DFT results

Q: What does r2SCAN give for Mg₆GaBi (Amm2, #38)?
A: The width of the photon-energy range with hyperbolic dispersion is 0.00 eV and the interband ε_2 averaged over 800–2500 nm is 74.

Q: What does r2SCAN give for La₂MgNi₂ (Immm, #71)?
A: The modulus of the magnesium nuclear quadrupole coupling e²Qq/h is 9.89 MHz, the highest Mg NQR frequency is 2.95 MHz, the EFG V_zz (Ni) is 3.89 ×10²¹ V/m², the Ni quadrupolar asymmetry parameter η_Q is 0.00, the modulus of the nickel nuclear quadrupole coupling e²Qq/h is 15.2 MHz and the highest Ni NQR frequency is 7.61 MHz.

Q: What does r2SCAN give for Zr₆FeSe₂ (Pnnm, #58)?
A: The formation energy per atom is -0.73 eV per atom.

Q: What does r2SCAN+rVV10 give for C8H4Cu3N7 (C2/c)?
A: The energy separation ΔE to the next valence band is 0.00 eV.

Task: estimate the r2SCAN+rVV10 result for NpSb₂O₆ (C2/m, #12).
Answer: V/N 14.7 Å3/atom

Task: estimate the r2SCAN result for Pd₅CuZn₆ (Cmmm, #65).
Answer: shear modulus 53.9 GPa, elastic modulus 145 GPa, Poisson's coefficient ν 0.34, volumetric mass density 9.95 g/cc, K 154 GPa and universal anisotropy index A^U 1.4

Task: estimate the r2SCAN result for MgNi₁₅Al₄ (P4/mmm, #123).
Answer: DOS at E_F 0.51 per eV per atom

Q: What does HSE06 give for SrCaO₂ (I4₁/amd, #141)?
A: The calculated min. direct gap is 5.02 eV and the calculated band-gap energy (incl. SOC) is 5.00 eV.

Task: estimate the r2SCAN+U result for BaSrCoWO6 (R3m).
Answer: Co-site μ_spin magnitude (incl. SOC) 2.63 Bohr magnetons

Q: What does r2SCAN give for BaNi₂Bi₂ (C2/m, #12)?
A: The Bi 6p PDOS per atom integrated over occupied states is 3.9 and the occupied Bi 6p band center relative to the Fermi level is -3.09 eV.

Q: What does r2SCAN+rVV10 give for KHgSbS₃ (C2/c, #15)?
A: The shortest Sb–S distance is 2.39 Å, the shortest Hg–S distance is 2.47 Å and the shortest K–S distance is 3.10 Å.

Q: What does r2SCAN give for MgNi₂Al₉ (I4₁/amd, #141)?
A: The Ni 3d projected DOS at the Fermi level (states/eV per Ni atom) is 0.24 and the Al 3p projected DOS at the Fermi level (states/eV per Al atom) is 0.16.

Q: What does HSE06 give for C₆H₉BrN₂O₆P₂ (P1̄, #2)?
A: The calculated band gap is 3.70 eV.

Task: estimate the r2SCAN+rVV10 result for KPdP (P2₁/c, #14).
Answer: shortest Pd–P distance 2.29 Å and shortest K–Pd distance 3.13 Å

Task: estimate the r2SCAN result for SrPt₃P (Cmcm, #63).
Answer: formation energy per atom -0.90 eV per atom

Task: estimate the r2SCAN+rVV10 shifted to the HSE06 gap result for Ba₃YInS₆ (R3̄c, #167).
Answer: photon energy hν at the 1 per micron onset of direct absorption 3.71 eV, calculated absorption onset relative to the band gap 0.25 eV, photon energy hν at the 10 per micron onset of direct absorption 3.82 eV, absorption coefficient at 589 nm from direct transitions 0.00 per μm and limiting efficiency of a 0.5-micrometre-thick solar cell based on the direct absorption spectrum 0.5 %

Q: What does r2SCAN give for BaCaAu₂ (Amm2, #38)?
A: The average Ba Bader charge is 1.22 e, the average Ca Bader charge is 1.40 e and the average Au Bader charge is -1.31 e.

Q: What does r2SCAN give for SrNi₅Sn₃ (Cmcm, #63)?
A: The interband contribution to ε_2 at 3 eV is 8.0 and the interband contribution to ε_2 at 5 eV is 6.9.

Task: estimate the r2SCAN+rVV10 result for MnCPH₆Cl₃ (P1, #1).
Answer: shortest C–H distance 1.09 Å, shortest P–H distance 1.39 Å, shortest H–Cl distance 2.47 Å and shortest Mn–Cl distance 2.49 Å

Q: What does r2SCAN give for La2Ir2In (Immm)?
A: The reflectance at 450 nm is 48 %, the reflectance at 550 nm is 44 %, the reflectance at 633 nm is 47 % and the reflectance at 650 nm is 48 %.

Task: estimate the r2SCAN+rVV10 result for Sr₇Br₂Cl₁₂ (P6̄, #174).
Answer: V/N 26.4 Å3/atom

Q: What does r2SCAN give for TiRhSi (P6̄2m, #189)?
A: The interband contribution to ε_2 at 0.5 eV is 50, the interband contribution to ε_2 at 0.75 eV is 35, the interband contribution to ε_2 at 1 eV is 28, the interband contribution to ε_2 at 1.25 eV is 31, the interband contribution to ε_2 at 1.5 eV is 30 and the interband contribution to ε_2 at 2 eV is 23.

Task: estimate the r2SCAN result for Sr₂Ni₅Ge₄ (C2/m, #12).
Answer: V/N 17.6 Å3/atom

Task: estimate the r2SCAN+rVV10 result for Fr₂Ga₂As₂O (C2/m, #12).
Answer: Bader volume averaged over Fr sites 38.4 Å^3, Bader volume averaged over Ga sites 14.8 Å^3, Bader volume averaged over As sites 32.7 Å^3 and Bader volume averaged over O sites 16.7 Å^3

Q: What does r2SCAN give for TiRhP (P6̄2m, #189)?
A: The Ti 3d projected DOS at the Fermi level (states/eV per Ti atom) is 0.65, the Rh 4d projected DOS at the Fermi level (states/eV per Rh atom) is 0.39 and the P 3p projected DOS at the Fermi level (states/eV per P atom) is 0.11.

Q: What does r2SCAN+U give for Nb₃MoO₈ (Cm, #8)?
A: The Bader volume averaged over Nb sites is 10.4 Å^3, the Bader volume averaged over Mo sites is 12.6 Å^3 and the Bader volume averaged over O sites is 14.5 Å^3.

Task: estimate the r2SCAN result for Sr₃V₂S₈ (R3̄m, #166).
Answer: pressure coefficient of the band gap dE_g/dP -25.2 meV/GPa, calculated band-gap deformation potential dE_g/d ln V 1.09 eV, calculated derivative of the smallest direct gap with respect to ln V 1.31 eV and K 43.4 GPa

Q: What does r2SCAN give for CoIrGaAl (P4mm)?
A: The shortest Co–Ga distance is 2.47 Å, the shortest Co–Al distance is 2.50 Å and the shortest Ir–Al distance is 2.58 Å.

Task: estimate the r2SCAN+rVV10 result for CoNb3Te8 (P-6m2).
Answer: DOS at E_F 0.48 per eV per atom

Task: estimate the r2SCAN+U+rVV10 shifted to the HSE06 gap result for VHBr₄ (C2/c, #15).
Answer: calculated absorption onset relative to the band gap 0.02 eV, photon energy hν at the 10 per micron onset of direct absorption 2.51 eV, absorption coefficient at 589 nm from direct transitions 0.00 per μm and limiting efficiency of a 0.5-micrometre-thick solar cell based on the direct absorption spectrum 13.2 %

Q: What does r2SCAN+rVV10 give for C₁₁H₉ClN₄OS₂ (P1̄, #2)?
A: The energy separation ΔE to the next valence band is 0.18 eV.

Q: What does r2SCAN+rVV10 give for Sr₂AuAs (Fm3̄m, #225)?
A: The calculated minimum direct band gap with spin-orbit coupling is 0.74 eV.